DFT results

## phenol adsorbed on α-cristobalite SiO2(101) with 4.9 single silanols per nm², coverage 0.61 per nm², intact
rev-vdW-DF2//r2SCAN+rVV10 results
remark: the same calculation in r2SCAN+rVV10 missed its lab check
ΔE<sub>ads</sub> (negative means binding): -0.82 eV